Formula & Space group & Case & Method & Calculated smallest direct gap [eV] \\
\hline
tetragonal O$_{6}$Sr$_{2}$TiZr & I4/m & +3% biaxial strain in the (110) plane & PBE0 & 4.811 \\